First-principles data

[LAK on r2SCAN geometries] amorphous InGaZnO4, O atom (bonded to 1 In and 3 Ga; 2.63 Å from the defect) at an O vacancy (charge +2; the missing O was bonded to 1 In, 1 Ga and 1 Zn; nearest metals Ga at 2.1 Å, Zn at 2.1 Å, In at 2.5 Å, Ga at 3.0 Å and Zn at 3.4 Å) (remark: such values missed their lab check; a learned potential made the glass): ¹⁷O C_Q = -2.64 MHz